First-principles data

We ran HSE06 on the (Al$_{\mathrm{Mg}}$–B$_{\mathrm{Mg}}$) defect complex in B1 magnesium monoxide (charge +1, spin 1/2, about Cs symmetry, nucleus: Al with 6 O at 1.91 to 2.07 Å, part of the defect, 3.5 Å from the atom with the most spin) (remark: the isotropic part lacks core polarization) and found that its ²⁷Al principal hyperfine constant A$_{ii}$ (smallest in magnitude) is 0.01 MHz, its intermediate-magnitude principal component of A(²⁷Al) is -1.49 MHz and its largest-magnitude principal value of the ²⁷Al hyperfine tensor is -1.60 MHz.
When the (Be$_{\mathrm{Al}}$–Y$_{\mathrm{Al}}$) defect complex in wurtzite aluminium nitride (P6$_{3}$mc) (charge 0, spin 1/2, about C1 symmetry, nucleus: Al with 4 N at 1.88 to 1.90 Å, 4.37 Å from the atom with the most spin) is calculated with HSE06 (remark: the isotropic part lacks core polarization), the ²⁷Al principal hyperfine constant A$_{ii}$ (smallest in magnitude) is 11.3 MHz, the intermediate-magnitude principal component of A(²⁷Al) is 11.5 MHz and the largest-magnitude principal value of the ²⁷Al hyperfine tensor is 23.2 MHz.
We ran HSE06 on vanadium on the aluminum site in α-aluminum(III) oxide (charge +1, spin 1/2, about C1 symmetry, nucleus: Al with 6 O at 1.85 to 1.96 Å, 3.28 Å from the atom with the most spin) (remark: the isotropic part lacks core polarization) and found that its ²⁷Al principal hyperfine constant A$_{ii}$ (smallest in magnitude) is 8.62 MHz, its intermediate-magnitude principal component of A(²⁷Al) is 8.87 MHz and its largest-magnitude principal value of the ²⁷Al hyperfine tensor is 12.2 MHz.
When Al on Zr's site next to Si on Zr's site in monoclinic ZrO2 (P21/c) (charge 0, spin 1/2, about C1 symmetry, nucleus: Al with 6 O at 1.87 to 2.02 Å, part of the defect, 4.98 Å from the atom with the most spin) is calculated with HSE06 (remark: a lower, rearranged state exists; the isotropic part lacks core polarization), the ²⁷Al principal hyperfine constant A$_{ii}$ (smallest in magnitude) is -0.26 MHz, the intermediate-magnitude principal component of A(²⁷Al) is -0.28 MHz and the largest-magnitude principal value of the ²⁷Al hyperfine tensor is 0.66 MHz.
When the (Al$_{\mathrm{Ge}}$–Al$_{\mathrm{Ge}}$) defect complex in rutile germanium(IV) oxide (P4$_{2}$/mnm) (charge 0, spin 1, about Cs symmetry, nucleus: Al with 6 O at 1.82 to 1.98 Å, part of the defect, 1.98 Å from the atom with the most spin) is calculated with HSE06 (remark: the isotropic part lacks core polarization), the ²⁷Al principal hyperfine constant A$_{ii}$ (smallest in magnitude) is -13.4 MHz, the intermediate-magnitude principal component of A(²⁷Al) is -14.4 MHz and the largest-magnitude principal value of the ²⁷Al hyperfine tensor is -15.3 MHz.